First-principles data

| crystal | symmetry | system | method | remark | result |
|---|---|---|---|---|---|
| rutile GeO<sub>2</sub> | - | silicon replacing oxygen | r²SCAN with HSE06 band edges | an unsure finite-size correction; the host's gap may be too narrow; the carriers probably lie mostly on the host's atoms | (+4/+2) charge transition level below the CBM 1.26 eV |
| the aqueous cleavage of the Si-Si bond of SiF3-SiH(SiH3)2 (a cluster model of silicon) by water | - | 3 further explicit waters, in pure water, associative path | LC-ωPBE-D3(BJ)/SMD//B3LYP-D4 | this method missed its lab check | Gibbs free energy of activation ΔG‡ at 25 °C for the greatest climb from the reactants or any previously reached minimum 92.8 kJ mol⁻¹; log₁₀(k<sub>TST</sub>/s⁻¹) per bond (pure H₂O, 25 °C) -3.5 |
| substitutional N on an O site near the amorphous Al<sub>2</sub>O<sub>3</sub>/amorphous InGa<sub>3</sub>Zn<sub>2</sub>O<sub>8</sub> interface | - | 0.7 Å from interface 1 in a-Al<sub>2</sub>O<sub>3</sub>, coordinated by 3 Al | TASK | one site in one model; one charge is only metastable; the glass itself may hold the carrier; includes a wider rearrangement of the stack; its depth differs with its charge; the same calculation in HSE06 missed its lab check | (+3/+2) charge transition level above the a-InGa<sub>3</sub>Zn<sub>2</sub>O<sub>8</sub> VBM -0.66 eV |
| 4H-SiC | P63mc | C on Si's site next to O on C's site, 4H polytype, charge +1, Cs symmetry, local vibrational mode: the 2nd highest of 3, mostly of atoms other than the defect's C and O, in a phonon gap | DFT-r2SCAN | its lab check passed, but had no case like this | harmonic vibrational frequency 705 cm-1 |
| zincite (OZn) | - | nickel replacing zinc, charge 0, spin 1, about Cs symmetry, nucleus: O with 3 Zn at 1.96 to 1.97 Å and 1 Ni at 1.99 Å, 1.99 Å from the atom with the most spin | DFT-HSE06 | rough, as it's sensitive to the k-mesh | ¹⁷O hyperfine coupling (A<sub>xx</sub> + A<sub>yy</sub> + A<sub>zz</sub>)/3 -1.10 MHz; axial component of the ¹⁷O hyperfine tensor, (A∥ − A<sub>iso</sub>)/2 1.13 MHz |
| clean (110) surface of tungsten | - | surface W atom (bonded to H and 10 W, and to 2 C of the adsorbate; 0.1 Å above the adsorbate-free surface's top heavy atom; one of 2 alike) beside the adsorbed product of the step ZnEt* → Zn* + Et* (earlier: ZnEt2 dissociates at its bond to Et), 0.88 nm⁻² coverage | r²SCAN+rVV10 | the product may have lower forms | r(W-H) 2.06 angstrom; minimum bond distance r<sub>min</sub>(W–W) 2.73 angstrom; longest W–W bond 3.18 angstrom; min. W-C bond length (C in adsorbate) 2.26 angstrom; d<sub>max</sub>(W–C) to the adsorbate 2.53 angstrom |
| second transition state in the aqueous cleavage of the Si-O bond of Si(CH=CH2)(CH3)2-OSiH3 (a cluster model of a silylated oxide or low-k film) by water (helped by H3PO4) | - | 3 further explicit waters, etchant at 1 mol/L, associative path; at this point: Si-O breaks and 2 H transfers | ωB97M-V/SMD//B3LYP-D4 | - | Wiberg bond order between the central Si and the leaving O 0.21; IAO-derived charge of the silicon center 1.49 e; q<sub>IAO</sub>(leaving O) -0.87 e |
| diamond cubic Si | - | complex of a native silicon interstitial and a substitutional antimony impurity, net spin moment: 1 μB for charge 0, 0 μB for charge -1 | HISS | it has rearranged away from the named sites; such values missed their lab check | PL FWHM (0 K, electron capture, initial charge 0) 0.07 eV; FWHM at 0 K of the luminescence from hole capture by a centre of charge -1 0.07 eV |